Computed values

formula	case	theory	shortest non-bonded adsorbate H to surface N distance [Å]	maximum adsorption-induced C–H bond length change [Å]
CH3 adsorbed on a β-Si3N4(0001) surface terminated with 6.0 NH2 nm⁻² and 6.0 NH nm⁻²	molecularly adsorbed at 0.67 per nm²	r2SCAN+rVV10	2.75	0.002